First-principles data

Task: estimate the PBE result for YAlGaN3 in P3m1 (remark: doubtful: it includes the strain energy of another functional's geometry).
Answer: heat of formation -0.81 eV per atom

Q: What does PBE give for tin antimonide (SnSb) in P4/mmm ([110] axis strained by +1.5%, remaining dimensions unchanged)?
A: The mean density of states in a window of roughly ±0.2 eV centred on E_F is 0.582 states/eV per atom and the uniaxial stress σ (positive in tension) is 1.129 GPa.

Q: What does PBEsol give for a 2D form of MoWS4 (in-plane uniaxial ε = +3%, ⊥ shortest lattice translation)?
A: The VBM depth below vacuum is 5.84 eV.

Task: estimate the PET-OMat-S (machine-learned potential) result for Mo3W in P2/m.
Answer: V/N 15.9 Å³ per atom

Q: What does SCAN give for MnBiS2Cl in C2/m (+1% biaxial strain in the (001) plane)?
A: The maximum spin magnetic moment on a single atom is 4.481 Bohr magnetons.

Task: estimate the LDA result for Hg3SeTe2 in P3m1.
Answer: V/N 31.9 Å³ per atom

Task: estimate the PBEsol result for Ga2PSb in P-4m2 (under biaxial strain of +1.5% in the (001) plane).
Answer: ε_zz (z normal to the (001) plane) -1.323 %

Q: What does MACE-MPA-0 (machine-learned potential) give for RuLaSr2O6 in R-3?
A: The bulk modulus is 115 GPa.

Q: What does PBE give for ZnPbSe2 in P3m1?
A: The V/N is 30.8 Å³ per atom.

Task: estimate the PBE result for BiCu2SbS4 in P2_1/m.
Answer: m_e* 0.48 m₀

Q: What does PBE give for Ca2HgCdS4 in P3m1 (remark: doubtful)?
A: The mean clamped-ion dielectric constant is 5.659 and the n_∞ (orientational average) is 2.379.

Task: estimate the PBE result for NbMoCN in R3m.
Answer: heat of formation -0.46 eV per atom

Task: estimate the PBEsol result for Sn2Os2Ho in I4/mmm.
Answer: length of lattice vector a 4.400 Å, lattice parameter c 10.89 Å, crystallographic density D_x 12.33 g/cm^3, mean nearest-neighbour distance 2.746 Å, shortest center-to-vertex distance in the Sn coordination polyhedron 2.582 Å and maximum first-shell bond length around tin 2.742 Å

Task: estimate the EAM (force field) result for Ni3PtCo3Fe in Pmm2 ([010] axis strained by +2.4%, remaining dimensions unchanged).
Answer: E_strained − E_unstrained 5.990 meV/atom and uniaxial stress σ (positive in tension) 6.791 GPa

Task: estimate the r2SCAN+D3(BJ) result for SI2 in P42/mnm.
Answer: hole eff. mass (directional harmonic avg.) 1.057 m₀, C11 11.15 GPa, C12 12.42 GPa, C13 3.23 GPa and C33 66.61 GPa

Q: What does PBE give for CrNb2Hf2N5 in I4/mmm (under biaxial strain of -2.4% in the (001) plane)?
A: The net magnetic moment μ is 0.25 Bohr magnetons per atom.